We ran r²SCAN with HSE06 band edges on a Pt dopant on a Sc site in scandium aluminum nitride ScAl7N8 in Cm (ordered phase of the alloy) (remark: spin-orbit coupling matters here, and is left out; less sure for a partly filled d or f shell; an unsure finite-size correction; the carriers may be the host's own; a charge may not be stable; the host's gap may be too narrow) and found that its ε(3+/2+) − Ev is 0.52 eV and its Ec − ε(3+/2+) is 4.83 eV.
We ran HISS on a Cr dopant on an Al site in rhombohedral LaAlO3 (μ_tot(q = +1) = 2 μB, μ_tot(q = 0) = 3 μB) (remark: this method missed its lab check) and found that its ε(1+/0) − Ev is 1.58 eV and its Ec − ε(1+/0) is 4.58 eV.
We ran HSE06 on an I dopant on a Se site in orthorhombic Sb2Se3 in Pnma (Wyckoff position 4c, coordinated by 3 Sb at an average distance of 2.76 Å) (remark: a lower state may be missing; this method missed its lab check) and found that its ε(1+/1−) − Ev is 1.23 eV and its Ec − ε(1+/1−) is 0.21 eV.
When a defect pair of a Si dopant on a Ga site and a Ga monovacancy in indium gallium zinc oxide InGaZnO4 in P2/m (ordered cations, spin moment of 1 μB in the +1 charge state and 0 μB in the 0 charge state) is calculated with DD-r²SCAN (remark: one charge is never the lowest (negative U)), the ε(1+/0) − Ev is 2.19 eV and the Ec − ε(1+/0) is 1.90 eV.
When single Y adatom on a freestanding 1T-PtSe2 monolayer is calculated with r²SCAN+rVV10 + SOC (remark: such values missed their lab check), the ε(2+/1+) − Ev is -0.61 eV, the Ec − ε(2+/1+) is 2.00 eV and the (+2/+1) transition level referenced to vacuum is -6.36 eV.
When the B interstitial in magnesium zinc selenide MgZn3Se4 in P-43m (ordered phase of the alloy) is calculated with r²SCAN with HSE06 band edges (remark: a lower state may be missing; an unsure finite-size correction; the host's gap may be too narrow), the ε(3+/1+) − Ev is 0.91 eV and the Ec − ε(3+/1+) is 1.73 eV.
We ran DD-r²SCAN on a defect pair of a Mg dopant on a Si site and a P dopant on a C site in 4H-SiC (on the quasi-cubic site of C and the quasi-cubic site of Si, net spin 2 μB at charge +1 and 1 μB at charge 0) (remark: the spin is unsure) and found that its ε(1+/0) − Ev is 0.60 eV and its Ec − ε(1+/0) is 2.90 eV.
When single Co adatom on a freestanding 1T-HfS2 monolayer is calculated with dielectric-dependent range-separated hybrid r²SCAN (remark: depends on the cell's size; such values missed their lab check), the ε(0/1−) − Ev is 2.64 eV, the Ec − ε(0/1−) is 0.42 eV and the (0/-1) transition level referenced to vacuum is -4.86 eV.
We ran HSE06 on a defect pair of a Si monovacancy and the H interstitial in alpha-quartz SiO2 in P3221 (global-minimum configuration found for each charge state) (remark: depends on the cell's size; not checked against measurements) and found that its ε(0/1−) − Ev is 3.63 eV, its pressure derivative of the (0/-1) level position above the valence-band maximum is -237 meV/GPa and its pressure coefficient of EC − ε(0/-1) is 342 meV/GPa.
As measured, GaP (F-43m) has a defect level above the valence band of 0.05 eV (for Bi, isoelectronic donor, Bi on P site). When a Bi dopant on a P site in zinc-blende GaP in F-43m is calculated with HSE06 (remark: spin-orbit coupling matters here, and is left out), the ε(1+/0) − Ev is 0.14 eV and the Ec − ε(1+/0) is 2.12 eV.
We ran r²SCAN+rVV10 with HSE06 band edges on a Bi dopant on an Al site in Al4 As1 Sb3 in P-43m (ordered phase of the alloy) (remark: spin-orbit coupling matters here, and is left out) and found that its ε(1+/0) − Ev is 0.62 eV and its Ec − ε(1+/0) is 0.80 eV.
We ran r2SCAN on a defect pair of a Ge dopant on a Zr site and a N dopant on an O site in monoclinic ZrO2 in P21/c (global-minimum configuration found for each charge state) (remark: its two charges lie on unlike sites or axes; not checked against measurements) and found that its ε(3+/1+) − Ev is 1.27 eV, its pressure derivative of the (+3/+1) level position above the valence-band maximum is -3 meV/GPa and its pressure coefficient of EC − ε(+3/+1) is 3 meV/GPa.
We ran HSE06 on Cr on Si's site in Si2CN4 in Aea2 (remark: less sure for a partly filled d or f shell; the host's gap may be too narrow; this method missed its lab check) and found that its ε(1+/0) − Ev is 0.63 eV, its Ec − ε(1+/0) is 5.15 eV, its ε(0/1−) − Ev is 2.60 eV and its Ec − ε(0/1−) is 3.18 eV.
We ran HSE06 on a defect pair of a B dopant on a Mg site and a Ti dopant on a Mg site in rock-salt MgO (global-minimum configuration found for each charge state) (remark: not checked against measurements) and found that its ε(2+/1+) − Ev is 4.89 eV, its pressure derivative of the (+2/+1) level position above the valence-band maximum is 7 meV/GPa and its pressure coefficient of EC − ε(+2/+1) is 57 meV/GPa.
When Ga on As's site next to O on As's site in zinc-blende GaAs in F-43m (in its lowest form at each charge) is calculated with HSE06, the ε(0/1−) − Ev is 0.50 eV, the pressure derivative of the (0/-1) level position above the valence-band maximum is -12 meV/GPa and the pressure coefficient of EC − ε(0/-1) is 130 meV/GPa.
We ran HSE06 on a B self-interstitial in B1 N1 in F-43m (μ_tot(q = +3) = 0 μB, μ_tot(q = +2) = 1 μB) (remark: one charge is never the lowest (negative U)) and found that its ε(3+/2+) − Ev is 3.01 eV and its Ec − ε(3+/2+) is 2.78 eV.